Computed values

With r²SCAN on r²SCAN+rVV10 geometries, we obtain for a C atom (bonded to 3 H and C; 1.9 Å above the adsorbate-free surface's top heavy atom; one of 2 alike) of intact adsorbed AlEt3 on bare (-111) surface of monoclinic ZrO2 (adsorbed at an areal density of 0.75/nm²) a Bader charge of C (ground state) of -0.01 e, a Bader charge of C (with the core hole, counting its charge) of -1.09 e, an adsorbate's gain of Bader electrons with the core hole (which overstates the charge transfer) of 0.10 and a range of the initial-state C 1s shifts over the like atoms (highest less lowest) of 0.30 eV.
With r²SCAN on r²SCAN+rVV10 geometries, we obtain for a C atom (bonded to 3 H and N; one of 6 alike) of intact adsorbed ZrCp(NMe2)3 on Al(111) (clean surface) (adsorbed at an areal density of 0.91/nm²) (remark: partly dissociated, with a bond stretched by over 18%) a Bader charge of C (ground state) of 0.29 e and a range of the initial-state C 1s shifts over the like atoms (highest less lowest) of 0.26 eV.
Calculations on a C atom (bonded to 2 O, and to N of the surface) of intact adsorbed CO2 on pristine GaN (10-10) facet (adsorbed at an areal density of 1.01/nm²) with r²SCAN on r²SCAN+rVV10 geometries yield a Bader charge of C (ground state) of 2.04 e.
Calculations on a C atom (in C4H11N; bonded to 3 C and N) of reacted tBuNH2 (bonded to the surface, from which Cl came loose) on Cl-terminated Si(100)-(2×1) (one Cl per dimer atom) (adsorbed at an areal density of 0.85/nm²) with r²SCAN on r²SCAN+rVV10 geometries (remark: other products may be lower) yield a Bader charge of C (ground state) of 0.28 e, a Bader charge of C (with the core hole, counting its charge) of -0.76 e and an adsorbate's gain of Bader electrons with the core hole (which overstates the charge transfer) of 0.19.
Calculations on a C atom (bonded to 3 H and N; one of 3 alike) of intact adsorbed AlH3(NMe3) on Cu(111) (clean surface) (adsorbed at an areal density of 1.14/nm²) with r²SCAN on r²SCAN+rVV10 geometries (remark: at best metastable, as a reacted form is lower) yield a Bader charge of C (ground state) of 0.29 e and a range of the initial-state C 1s shifts over the like atoms (highest less lowest) of 0.24 eV.
Calculations on a C atom (bonded to 3 H and C) of intact adsorbed butanal on W(110) (clean surface) (adsorbed at an areal density of 0.88/nm²) with r²SCAN on r²SCAN+rVV10 geometries (remark: the hole is probably overscreened in this small cell) yield a Bader charge of C (with the core hole, counting its charge) of -1.11 e and an adsorbate's gain of Bader electrons with the core hole (which overstates the charge transfer) of 0.38.
Calculations on a C atom (bonded to H, 2 C and Ir; one of 7 alike) of intact adsorbed (1,5-cyclooctadiene)(ethylcyclopentadienyl)iridium on Ir(111)-(2×2) with 0.25 ML of O in fcc sites (adsorbed at an areal density of 0.98/nm²) with r²SCAN on r²SCAN+rVV10 geometries yield a Bader charge of C (ground state) of -0.09 e and a range of the initial-state C 1s shifts over the like atoms (highest less lowest) of 0.86 eV.
Calculations on the B_Si-Ga_Si associate in 4H-silicon carbide (polytype 4H, defect charge 0, Si position with 4-fold C coordination at 1.89-1.90 Å) with r²SCAN yield a Bader charge of C (one atom 3.3 Å from the defect's centre) of -2.50 e, a Bader charge of C (one atom 3.4 Å from the defect's centre) of -2.23 e, a Bader charge of Si (mean over 2 atoms 3.4 Å from the defect's centre) of 2.76 e, a Bader charge of Si (one atom 4.0 Å from the defect's centre) of 2.75 e, a Bader charge of Si (one atom 4.1 Å from the defect's centre) of 2.75 e and a Bader charge of C (one atom 6.0 Å from the defect's centre) of -2.72 e.
With r²SCAN on r²SCAN+rVV10 geometries, we obtain for a C atom (in a molecule with no bond to the surface; bonded to 3 H and O; C-O 1.41 Å) of intact adsorbed Hf(OMe)4 on trimethylsilylated α-cristobalite SiO2(101) (2.4 OSiMe3/nm², 2.4 OH/nm²) (adsorbed at an areal density of 0.61/nm²) (remark: one of several forms of this termination) a Bader charge of C (ground state) of 0.55 e, a Bader charge of C (with the core hole, counting its charge) of -0.53 e and an adsorbate's gain of Bader electrons with the core hole (which overstates the charge transfer) of 0.07.
With r²SCAN on r²SCAN+rVV10 geometries, we obtain for a C atom (in a molecule with no bond to the surface; bonded to 3 H and C; one of 6 alike) of intact adsorbed Ir(acac)3 on hydroxylated α-Al2O3(0001), with 15.3 bridging OH per nm² (coverage 0.73 per nm²) a Bader charge of C (ground state) of -0.06 e, a Bader charge of C (with the core hole, counting its charge) of -1.16 e, an adsorbate's gain of Bader electrons with the core hole (which overstates the charge transfer) of 0.06 and a range of the initial-state C 1s shifts over the like atoms (highest less lowest) of 0.27 eV.
With r²SCAN on r²SCAN+rVV10 geometries, we obtain for a C atom (in C8H23N2Si; bonded to 2 H, N and C; C-N 1.46 Å, C-C 1.52 Å; one of 2 alike) of reacted SiH2(NEt2)2 (turned into C8H23N2Si (with H from the slab, on Ru)) on Ru(0001) fully covered with fcc-site H (adsorbed at an areal density of 0.63/nm²) (remark: other products may be lower; the hole is probably overscreened in this small cell) a Bader charge of C (with the core hole, counting its charge) of -0.73 e and an adsorbate's gain of Bader electrons with the core hole (which overstates the charge transfer) of 0.42.
With r²SCAN on r²SCAN+rVV10 geometries, we obtain for a C atom (bonded to N and 2 C; one of 2 alike) of intact adsorbed benzotriazole on uncovered (111) face of CoSi2 with a terminal silicon–cobalt–silicon trilayer (adsorbed at an areal density of 0.91/nm²) a Bader charge of C (ground state) of 0.45 e, a Bader charge of C (with the core hole, counting its charge) of -0.81 e, an adsorbate's gain of Bader electrons with the core hole (which overstates the charge transfer) of 0.83 and a range of the initial-state C 1s shifts over the like atoms (highest less lowest) of 0.27 eV.